Simulation summary

[DFT (r2SCAN)] orthorhombic Au2GaBi (Pmmn): reflectivity at 450 nm = 70 %, reflectivity at 550 nm = 76 %, reflectivity at 633 nm = 78 %, reflectivity at 650 nm = 78 %
[DFT (r2SCAN)] cubic LiPdIn2 (Fm-3m): reflectivity at 450 nm = 68 %, reflectivity at 550 nm = 59 %, reflectivity at 633 nm = 53 %, reflectivity at 650 nm = 51 %
[DFT (r2SCAN)] Sc2MgIr4Ga (P4/mmm): reflectivity at 450 nm = 42 %, reflectivity at 550 nm = 58 %, reflectivity at 633 nm = 61 %, reflectivity at 650 nm = 61 %
[DFT (r2SCAN)] Y3Ni4Ge4 (Immm): reflectivity at 450 nm = 32 %, reflectivity at 550 nm = 46 %, reflectivity at 633 nm = 52 %, reflectivity at 650 nm = 52 %
[DFT (r2SCAN)] Mg6CuAg (I4/mmm): reflectivity at 450 nm = 87 %, reflectivity at 550 nm = 85 %, reflectivity at 633 nm = 83 %, reflectivity at 650 nm = 82 %
[DFT (r2SCAN)] YSn2 (Cmcm): reflectivity at 450 nm = 51 %, reflectivity at 550 nm = 54 %, reflectivity at 633 nm = 56 %, reflectivity at 650 nm = 57 %
[DFT (r2SCAN)] BaPd12Ge6 (R-3m): reflectivity at 450 nm = 45 %, reflectivity at 550 nm = 55 %, reflectivity at 633 nm = 53 %, reflectivity at 650 nm = 51 %
[DFT (r2SCAN)] tetragonal Hf3Cu4Si6 (I4/mmm): reflectivity at 450 nm = 48 %, reflectivity at 550 nm = 54 %, reflectivity at 633 nm = 57 %, reflectivity at 650 nm = 57 %
[DFT (r2SCAN)] BaSrGa2Ge2 (P63/mmc): reflectivity at 450 nm = 43 %, reflectivity at 550 nm = 42 %, reflectivity at 633 nm = 40 %, reflectivity at 650 nm = 39 %
[DFT (r2SCAN)] hexagonal Zr4AuC2S (P-6m2): reflectivity at 450 nm = 40 %, reflectivity at 550 nm = 40 %, reflectivity at 633 nm = 46 %, reflectivity at 650 nm = 48 %
[r²SCAN+rVV10] Y5CuTe4 (I4/m): reflectivity at 450 nm = 27 %, reflectivity at 550 nm = 28 %, reflectivity at 633 nm = 33 %, reflectivity at 650 nm = 33 %
[DFT (r2SCAN)] rhombohedral Zr8C4ON3 (R-3m): reflectivity at 450 nm = 19 %, reflectivity at 550 nm = 35 %, reflectivity at 633 nm = 65 %, reflectivity at 650 nm = 67 %
[DFT (r2SCAN)] monoclinic NiSi (C2/m): reflectivity at 450 nm = 45 %, reflectivity at 550 nm = 47 %, reflectivity at 633 nm = 48 %, reflectivity at 650 nm = 48 %
[DFT (r2SCAN)] monoclinic SrCu3Si2 (C2/m): reflectivity at 450 nm = 41 %, reflectivity at 550 nm = 49 %, reflectivity at 633 nm = 55 %, reflectivity at 650 nm = 56 %
[DFT (r2SCAN)] ScHfNiRu (F-43m): reflectivity at 450 nm = 40 %, reflectivity at 550 nm = 41 %, reflectivity at 633 nm = 44 %, reflectivity at 650 nm = 45 %
[DFT (r2SCAN)] monoclinic Y8As3S4 (C2/m): reflectivity at 450 nm = 22 %, reflectivity at 550 nm = 24 %, reflectivity at 633 nm = 36 %, reflectivity at 650 nm = 40 %
[DFT (r2SCAN)] cubic SrAu4Te (F-43m): reflectivity at 450 nm = 52 %, reflectivity at 550 nm = 56 %, reflectivity at 633 nm = 56 %, reflectivity at 650 nm = 57 %
[DFT (r2SCAN)] tetragonal MgRh4CuGa2 (P4/mmm): reflectivity at 450 nm = 51 %, reflectivity at 550 nm = 51 %, reflectivity at 633 nm = 51 %, reflectivity at 650 nm = 52 %
[DFT (r2SCAN)] cubic Y4Pd12In (Im-3m): reflectivity at 450 nm = 53 %, reflectivity at 550 nm = 56 %, reflectivity at 633 nm = 58 %, reflectivity at 650 nm = 57 %
[DFT (r2SCAN)] hexagonal SrFe2Ga9 (P6/mmm): reflectivity at 450 nm = 60 %, reflectivity at 550 nm = 63 %, reflectivity at 633 nm = 59 %, reflectivity at 650 nm = 58 %
[r²SCAN+rVV10] rhombohedral Ca2NiGa (R3m): reflectivity at 450 nm = 56 %, reflectivity at 550 nm = 57 %, reflectivity at 633 nm = 58 %, reflectivity at 650 nm = 59 %
[DFT (r2SCAN)] HfAg (P4/nmm): reflectivity at 450 nm = 55 %, reflectivity at 550 nm = 55 %, reflectivity at 633 nm = 55 %, reflectivity at 650 nm = 55 %
[r²SCAN+rVV10] Sr2Ni2Si (R-3m): reflectivity at 450 nm = 46 %, reflectivity at 550 nm = 39 %, reflectivity at 633 nm = 47 %, reflectivity at 650 nm = 48 %
[DFT (r2SCAN)] monoclinic W2CuP3 (C2/m): reflectivity at 450 nm = 46 %, reflectivity at 550 nm = 47 %, reflectivity at 633 nm = 49 %, reflectivity at 650 nm = 49 %
[DFT (r2SCAN)] tetragonal GdRu2Ge2 (I4/mmm): reflectivity at 450 nm = 41 %, reflectivity at 550 nm = 46 %, reflectivity at 633 nm = 48 %, reflectivity at 650 nm = 48 %
[DFT (r2SCAN)] MAX-phase Nb2GaC: reflectivity at 450 nm = 48 %, reflectivity at 550 nm = 48 %, reflectivity at 633 nm = 47 %, reflectivity at 650 nm = 47 %
[DFT (r2SCAN)] orthorhombic La3Ru8B6 (Fmmm): reflectivity at 450 nm = 45 %, reflectivity at 550 nm = 42 %, reflectivity at 633 nm = 45 %, reflectivity at 650 nm = 47 %
[DFT (r2SCAN)] cubic ZrRhPdCu (F-43m): reflectivity at 450 nm = 54 %, reflectivity at 550 nm = 49 %, reflectivity at 633 nm = 53 %, reflectivity at 650 nm = 54 %
[DFT (r2SCAN)] hexagonal SrPdAs (P-6m2): reflectivity at 450 nm = 40 %, reflectivity at 550 nm = 45 %, reflectivity at 633 nm = 39 %, reflectivity at 650 nm = 37 %
[DFT (r2SCAN)] tetragonal Ti2FeNi (P4/mmm): reflectivity at 450 nm = 49 %, reflectivity at 550 nm = 48 %, reflectivity at 633 nm = 50 %, reflectivity at 650 nm = 49 %
[DFT (r2SCAN)] orthorhombic Nb12PtAl3 (Pmmm): reflectivity at 450 nm = 58 %, reflectivity at 550 nm = 63 %, reflectivity at 633 nm = 65 %, reflectivity at 650 nm = 65 %
[DFT (r2SCAN)] TiCuGa2 (P4/mmm): reflectivity at 450 nm = 49 %, reflectivity at 550 nm = 49 %, reflectivity at 633 nm = 46 %, reflectivity at 650 nm = 46 %